ωB97X-D3(BJ) predicts that the post-reactive complex for Ta(CH3)3Cl2 + AlCl3 → Ta(CH3)2Cl3 + Al(CH3)Cl2 (ligand exchange, gas phase) (spin-zero state) has an entropy relative to the separated reactants at 298 K and 1 bar of -159.5 J/(mol K), an additional inter-reactant Ta–Cl bond distance of 2.72 Å, a Ta-Cl Mayer bond order (extra bond between the reactants) of 0.39, an additional inter-reactant Cl–Al bond distance of 2.29 Å, a Cl-Al Mayer bond order (extra bond between the reactants) of 0.64 and a Hirshfeld partial charge summed over the first reactant's atoms of 0.09 e.